Calculations on titanium tin oxide (TiSn2O6) (space group C222) with DFT-PBE (remark: doubtful: the cell and its end members may not have kept one structure) yield an alloy formation enthalpy from the P6222 parent compounds TiO2 and SnO2 of -18.88 meV/atom.